We ran r²SCAN on Be8Ge4P16Si3W [I-4] and found that its V/N is 17.3 Å³ per atom. When the SiTc (321) surface [P2_13] is calculated with r²SCAN, the surface energy σ is 2.65 J/m2.